DFT results

r2SCANh run on TlMg11Se4S8 (P1) finished: magnetization M = 0.0 μB per atom
PBEsol run on Ti2ZnAl (P4/mmm) finished: magnetization M = 0.0 μB per atom